Compound	System	Method	Remark	Electron effective mass [m_e]
PtSe2	sheet, -2.4% in-plane uniaxial strain perpendicular to the shortest lattice vector	PW91	doubtful	0.28